Simulation summary

film of YPtSb(100) (F-43m) on NaBr(100) (Fm-3m); r2SCAN+rVV10; work of separation W_sep 0.386 J/m^2; shortest nearest-neighbor distance across the interface 2.68 Å; interfacial dipole energy 0.922 eV
film of Mo(100) (Im-3m) on NbN(100) (Fm-3m); r2SCAN+rVV10; work of separation W_sep 5.85 J/m^2; shortest nearest-neighbor distance across the interface 2.12 Å; contact potential difference 0.621 eV